{"formula": "MgZnO2", "sg": "P3m1", "case": "-3% isotropic strain within the (0001) plane", "xc": "SevenNet-l3i5 (machine-learned potential)", "volume per atom [Å^3/atom]": 11.9}